Calculated properties

neutral K atom interacting with a neutral As atom in vacuum, most stable electronic state found, E = 0 for the dissociated atoms / scalar-relativistic CCSD(T) (remark: not checked against measurements) / E_int at R = 0.4 Å 2247.7 eV / E_int at R = 0.45 Å 1648.5 eV / E_int at R = 0.5 Å 1189.0 eV / E_int at R = 0.6 Å 652.5 eV / E_int at R = 0.7 Å 393.7 eV / E_int at R = 0.8 Å 255.2 eV
diamond cubic Si in Fd-3m, Se_Si-V_Si complex, charge -1, spin 1/2, about Cs symmetry, nucleus: Si with 4 Si at 2.36 to 2.40 Å, 4.12 Å from the atom with the most spin, mean of 2 alike / HSE06 (remark: sensitive to the k-mesh; rough, as it's sensitive to the k-mesh; the isotropic part lacks core polarization) / isotropic hyperfine constant a(²⁹Si) -31.5 MHz / anisotropic part b of the silicon-29 hyperfine interaction (where A∥ = a + 2b) -3.98 MHz
slab model of the monoclinic Hf0.5Zr0.5O2 (100) surface (P21/c, free-standing, 12 cation layers), Hf/Zr/Hf/Zr plane sequence, bare faces / one-shot HSE06 on r2SCAN+rVV10 orbitals and geometries (remark: not checked against measurements; the k-mesh can miss a band edge) / bulk-referenced electron affinity (average of the two surfaces) 3.09 eV
low-density non-crystalline InGaZnO4 (mass density 4.75 g/cm³), In atom (bonded to 6 O; to 5 O without the defect; 2.85 Å from the defect) at interstitial H (charge +1; as a hydroxyl; nearest metals In at 2.8 Å, In at 2.8 Å, Ga at 2.8 Å, In at 2.9 Å and Ga at 2.9 Å) / LAK on r2SCAN geometries (remark: such values missed their lab check, which had only other elements; a learned potential made the glass) / nuclear quadrupole interaction constant C_Q(¹¹⁵In) 257 MHz
restructured, hydroxylated h-La2O3(0001) surface bearing OH, after OH-to-Br exchange at 0.8 sites per nm², reaction OH(surface) + HBr(g) → Br(surface) + H2O(g), 1.20 nm² surface cell / r2SCAN+rVV10 (remark: not checked against measurements) / average reaction energy from zero to this coverage -1.68 eV
reaction MoO2Cl2* + Si* → MoO2Cl* + SiCl* on the Mo(111) surface / RPBE//rev-vdW-DF2 (remark: the top lies below the separated reactants or products) / E_act vs. separately adsorbed reactants 0.27 eV
uncovered (0001) face of cobalt, Cl atom (in Cl3Hf; bonded to Hf; one of 2 alike) of the adsorbed product of the step HfCl4 → HfCl3* + Cl*, surface concentration Γ = 1.19 nm⁻² / r2SCAN+rVV10 (remark: the product may have lower forms) / bonded Cl–Hf distance 2.35 Å / height z (z = 0 at the top heavy atom of the adsorbate-free surface) 3.0 Å
gas-phase reaction Ta(NtBu)Et3 → Ta(NtBu)Et2 + Et / PBE0-D3(BJ) / d_reactant(Ta-C), leaving ligand 2.157 Å / total Wiberg-Mayer bond index to the leaving ligand 0.85 / relaxed force constant of the bond that breaks 209 N/m / sum of Bader atomic charges over the leaving ligand in the reactant -0.50 e / vertical electronic dissociation energy (unrelaxed fragments) 365 kJ mol⁻¹
clean (110) surface of NiAl, surface Al atom (bonded to 6 Ni and 3 Al, and to C of the adsorbate; 0.1 Å below the adsorbate-free surface's top heavy atom) beside reacted hexafluorobutadiene (split into 2 × F (on Al) and C4F4 (on Al and Ni)), surface concentration Γ = 1.08 nm⁻² / r2SCAN ΔSCF on r2SCAN+rVV10 geometries (remark: its lab check passed, but had no case like this; its calibration, in a metal, may not carry over; other products may be lower) / Al 2p3/2 core-level binding energy (CLBE, Fermi-level reference, aligned to one measured peak) 72.68 eV
loss of one H atom from adsorbed BH2OH to the Ru(0001) surface, leaving BHOH* and H* / optB88-vdW//rev-vdW-DF2 (remark: the same calculation in rev-vdW-DF2 missed its lab check) / E_TS − E_IS, with the adsorbed reactant as initial state 0.05 eV / apparent activation energy relative to the gas-phase reactant -1.87 eV
amorphous indium gallium zinc oxide with an atomic ratio of In:Ga:Zn = 1:1:2, O atom (bonded to 2 In, 1 Ga and 1 Zn; 2.65 Å from the defect) at interstitial H (charge -1; as H on metal; nearest metals Zn at 1.5 Å, In at 2.0 Å, In at 3.3 Å, Zn at 3.6 Å and In at 3.7 Å) / r²SCAN (remark: not checked against measurements; a learned potential made the glass; usually not the lowest form at this charge; includes a lasting rearrangement of the glass; without the cell's charged background, about 0.2 eV higher per unit of positive charge; with the core hole its sign may differ) / O 1s binding energy shift in the initial-state approximation, relative to the O mean in the pristine film -0.54 eV / initial-state O 1s core-level binding energy shift relative to the same atom in the defect-free structure -0.22 eV
the gas-phase dissociative ionization e⁻ + YS → Y + S⁺ + 2 e⁻ / PBE0-D3(BJ)//ωB97X-D3(BJ) (remark: not checked against measurements; an atom's spin-orbit lowering may be too small) / E_th (thermochemical, 0 K) 15.87 eV
aqueous cleavage of the Si-C bond of Si(OH)3-C≡CH (a cluster model of a low-k film, as made or after a plasma) by acid hydrolysis with H3O⁺, extra explicit waters: 3, etchant: 1 M, mechanism: associative / PBE0-D3(BJ)/SMD//B3LYP-D4 (remark: this method missed its lab check; probably too high, as the hydronium must stay beside the bond) / Gibbs energy change ΔG for forming the prereaction complex from the separated reactants at 25 °C 24.7 kJ mol⁻¹ / ΔG‡(TS1) vs. separated reactants (Si–O formation, 25 °C) 82.9 kJ mol⁻¹ / free energy of the adduct intermediate relative to the isolated reactants at 25 °C 76.5 kJ mol⁻¹ / relative Gibbs energy of TS2 at 25 °C (Si-C cleavage and 3 H transfers, separated reactants = 0) 143.5 kJ mol⁻¹ / G(product complex) − G(separated reactants) at 25 °C -23.3 kJ mol⁻¹
low-quartz SiO2 (0001) surface covered with geminal silanols at 9.7 OH groups per nm², etch step (*O)2SiF(OH) + HF(g) → (*O)2SiF2 + H2O(g) (HF replacing OH), 1.44 nm² surface cell / HSE06-D3(BJ)//r2SCAN+rVV10 / computed band gap of the thin slab before the reaction step, including surface states 7.45 eV / E_HOMO (slab, before reaction, vs. vacuum) -9.12 eV / vacuum-referenced lowest unoccupied eigenvalue of the slab prior to the step -1.67 eV / computed E_gap (thin slab, incl. surface states, TS) 7.45 eV / computed band gap E_g of the thin slab after reaction (surface states included, any gas-phase product removed) 7.40 eV / vacuum-aligned highest occupied level of the product slab, free of gaseous products -9.10 eV
amorphous In-Ga-Zn oxide (In:Ga:Zn = 3:1:1), O atom (bonded to 3 In; 3.68 Å from the defect) at an O vacancy (charge +2; the missing O was bonded to 2 In and 1 Ga; nearest metals Ga at 1.9 Å, In at 2.2 Å, In at 2.2 Å, In at 3.4 Å and In at 3.8 Å) / HSE06 on r2SCAN geometries (remark: such values missed their lab check; a learned potential made the glass; includes a lasting rearrangement of the glass) / ¹⁷O quadrupole coupling constant (C_Q) 4.31 MHz
free-standing ZrO2 slab (parent phase: tetragonal P42/nmc, orientation: (101), cation layers: 8), hkl in the 3.6 × 3.6 × 5.2 Å cell setting, 4 H2O/45 Å² adsorbed on each face / r2SCAN+rVV10 (remark: not checked against measurements) / average bond distance in metal layer 1 counting inward from the surface (mean of top and bottom) 2.131 Å / average bond distance in metal layer 2 counting inward from the surface (mean of top and bottom) 2.153 Å / average bond distance in metal layer 3 counting inward from the surface (mean of top and bottom) 2.154 Å / average bond distance in metal layer 4 counting inward from the surface (mean of top and bottom) 2.155 Å
Hf0.5Zr0.5O2:La (Pca2₁, 6.25% cation-site substitution, 1.56% of O sites vacant for charge balance), (001) film, biaxial strain ε = -1%, one quasi-random cation arrangement in a Hf15Zr15La2O63 cell / r2SCAN+rVV10 / volume per cation site 33.71 Å3 / average anion off-centring along the polar direction, relative to the fluorite sites 0.286 Å / in-plane film stress, averaged over the two in-plane directions (tensile > 0) -4.3 GPa
zinc-blende InP in F-43m, K on In's site, in the growth that favours it most, with chemical potentials relative to the elements of -0.86 eV for K and -0.34 eV for In / r2SCAN+rVV10 with HSE06 band edges (remark: not converged with the cell's size; not checked against measurements) / formation energy (charge 0, Fermi level at VBM) 3.48 eV
RhH(PF3)3 adsorbed on Rh(111) precovered with 5.1 P per nm², 1.57 nm² cell / rev-vdW-DF2 / shortest Rh-P distance (adsorbate Rh, surface P) 2.46 Å / nearest-neighbor distance from adsorbate Rh to surface Rh 2.89 Å / shortest H-Rh distance (adsorbate H, surface Rh) 1.83 Å / largest Rh-P bond length inside the adsorbate 2.28 Å / largest F-P bond length inside the adsorbate 1.58 Å / rhodium–hydrogen bond length in the adsorbate 1.92 Å
bare TiN(100) slab, (benzene)(1,3-cyclohexadiene)ruthenium adsorbed on a full inhibitor layer of acetylacetone (enol) (bound by Hacac → C5H7O2* + ½ H2; 3.4 per nm²), less one molecule per cell,, 1.78 nm² supercell / transition-state theory on optB88-vdW//r2SCAN+rVV10 (remark: not checked against measurements; its electronic state is in doubt; with estimated vibrations) / common logarithm of k_des in s⁻¹ for the molecularly adsorbed species leaving intact at 150 °C 10.3 / common logarithm of k_des in s⁻¹ for the molecularly adsorbed species leaving intact at 250 °C 11.8 / common logarithm of k_des in s⁻¹ for the molecularly adsorbed species leaving intact at 350 °C 12.8
gas-phase reaction N2 → 2 N / rev-vdW-DF2//PBE0-D3(BJ) (remark: not checked against measurements) / ΔH_rxn at 298 K 983.6 kJ mol⁻¹
the reaction Ta(N(CH3)2)(NH2)* → Ta(N(CH3)2)(NH)* + H* on N-terminated ε-TaN(10-11) / r2SCAN+rVV10//rev-vdW-DF2 (remark: this method puts whole depositions too far uphill) / reaction energy for separately adsorbed reactants and products -1.08 eV
(0001)-oriented beta-Si3N4 with surface concentrations of 6.0 NH2/nm2 and 6.0 NH/nm2, reaction N-H* + SiHCl3 → N-SiCl3* + H2 (first ligand exchange), 1.50 nm² supercell / r2SCAN+rVV10 / length of the newly formed Si–N bond in the product 1.66 Å / length of the newly formed H–N bond in the product 1.03 Å
reaction Ir(EtCp)(chd)* + O* → Ir(cyclo[C(CHCH3)CHCHCHCH])(chd)* + OH* on Ir(111), chd: 1,3-cyclohexadiene / RPBE//rev-vdW-DF2 (remark: this method puts whole depositions too far uphill) / reaction energy for separately adsorbed reactants and products -1.22 eV